First-principles data

Formula  Space group  Theory  Result
Ba-Pb compound BaPb  Cmcm  r²SCAN  bulk modulus 27 GPa
Y2AlGe2Si  Pnma  isotropic Eliashberg theory in r2SCAN  superconducting temperature by isotropic Eliashberg theory in r2SCAN, with any correction for spin-orbit coupling 4.7 K
juangodoyite Na₂Cu(CO₃)₂  -  Boltzmann equation in r2SCAN+U  share of the lattice thermal conductivity that is tunnelling between modes at 300 K by the Boltzmann equation in r2SCAN+U 24.00 %; mean width of the phonons, as a share of their frequency, at 300 K by the Boltzmann equation in r2SCAN+U 5.50 %
Mg-Co-Ni compound MgCoNi  Amm2  r²SCAN  bulk modulus 127 GPa